Simulation summary

Ca16Mg12Pd (space group Cm) was studied in r2SCAN meta-GGA, where its volume equals 32 Å³ per atom. MnHfAs2 (space group #164) was studied in r2SCAN meta-GGA, where its volume equals 19 Å³ per atom.